crystal  space group  case  method  result  observed
Sr4Ga6O12S  I-43m, cubic  -  mBJ  median energy of optical excitations 11.63 eV  -
Nb5Mo3  P4/mmm, tetragonal  -  PET-OMat-S (machine-learned potential)  Voigt–Reuss–Hill shear modulus 45.53 GPa; Young's modulus (Voigt–Reuss–Hill average) 126.9 GPa; c11 313.1 GPa; c12 143.4 GPa; c13 142.2 GPa; c33 300.9 GPa  -
CuAlSiO4  I-4, tetragonal  -  PBEsol  Debye temperature ΘD from the average sound velocity 466.6 K  -
boron subarsenide  R-3m, rhombohedral  -  PBEsol  cell parameter a 6.131 Å; c lattice constant 11.85 Å; mass per unit volume 3.610 g/cm³; mean nearest-neighbour (NN) spacing 1.782 Å  a = 6.142, c = 11.892 Å (rhombohedral, hexagonal axes), density 3.59 g/cm³ (boron carbide type, rhombohedral, 300 K, pycnometric)
C4Br6  C2/m  -  LDA  cell volume per atom 25.5 A^3/atom  -
Cr2PdTe6  P-31m, trigonal  under an applied pressure of 4 GPa  PBEsol  magnetization M 0.54 μB per atom  -
Hg2Be4SeTe5  P3m1, trigonal  -  r²SCAN  computed direct band gap 0.362 eV  -
SrSc4Ga5  P4/mmm, tetragonal  -  PET-OMAD-S (machine-learned potential)  Voigt–Reuss–Hill shear modulus 27.65 GPa; Young's modulus (Voigt–Reuss–Hill average) 72.91 GPa; c11 74.49 GPa; c12 64.84 GPa; c13 58.17 GPa; c33 92.10 GPa  -